Computed values

formula; symmetry; system; method; remark; surface energy γ [J m-2]
ZrAsTe (010) surface; Immm, #71; -; r2SCAN+D4; -; 0.5
Zn3Al2Te6; R3; (10-11) surface; r2SCAN; -; 0.4
Mn3Co3Ga2 (10-14) surface; R3m, #160; -; r2SCAN; -; 2.1
Ag2GaAlSe2S2; C2; (11-1) surface; r2SCAN; -; 0.4
calcium wolframate (CaWO4); I4_1/a, #88; (114) slab; r2SCAN+rVV10; -; 0.9
CuIn3P2Te2 (001) surface; P-4m2, #115; -; r2SCAN; -; 0.3
BiScTe3; P2/m; (001) surface; r2SCAN+rVV10; -; 0.1
Ni2Si3 (10-13) surface; P6_3/mmc, #194; spin-restricted; r2SCAN; -; 1.6
La2In3Sn3 (112) surface; Pmmm, #47; -; r2SCAN; -; 0.6
TiMo3; Immm; (001) surface; r2SCAN; -; 2.9
ThMn2Co3 (20-21) surface; P6/mmm, #191; -; r2SCAN; -; 1.8
magnesium metaborate (MgB2O4); Pbcn, #60; (010) slab; r2SCAN+rVV10; -; 0.8
Ga2Si2O7 (100) surface; C2/c, #15; -; r2SCAN; -; 0.9
AgHg2BSe4 (001) surface; I-42m, #121; -; r2SCAN+rVV10; may be polar; 1.2
CuInSnS4 (121) surface; Imma, #74; -; r2SCAN; -; 0.5
SrPd4As2 (100) surface; P4_2/mnm, #136; -; r2SCAN; -; 1.1
Hf3InN (041) surface; Cmcm, #63; -; r2SCAN; -; 2.0
HoScOs (21-30) surface; P-62m, #189; -; r2SCAN; -; 1.4
Ti2CuSi2 (311) surface; C2/m, #12; -; r2SCAN; -; 1.9
CdAlSbTe; R3m; (01-18) surface; r2SCAN; -; 0.4
Pd25Ge9; P-3; (11-20) surface; r2SCAN+rVV10; -; 1.8
La4Cu2O (20-1) surface; C2/m, #12; -; r2SCAN+rVV10; -; 0.9
Ca4In3Ge4 (11-2) surface; C2/m, #12; -; r2SCAN+rVV10; -; 0.8
Ca3SnH2 (350) surface; Cmcm, #63; -; r2SCAN; -; 0.8
NiAuGa4 (001) surface; P4/mmm, #123; spin-restricted; r2SCAN; -; 1.1
defect chalcopyrite HgAl2S4 (100) surface; -; -; r2SCAN+rVV10; -; 0.7
ThAl4Si2; Cmmm; (151) surface; r2SCAN; -; 1.0
ordered CdTe0.5Se0.5 (01-15) surface; R3m, #160; -; r2SCAN+rVV10; may be polar; 0.5
Li5YS4; Immm; (011) surface; r2SCAN; may be polar; 0.6
bismuth orthotantalate (BiTaO4); Pbcn, #60; (100) slab; r2SCAN+rVV10; -; 0.7
TlPaO3 (100) surface; Pm-3m, #221; -; PBEsol; may be polar; 1.2
Mo3B (010) surface; Cmcm, #63; -; r2SCAN; -; 2.9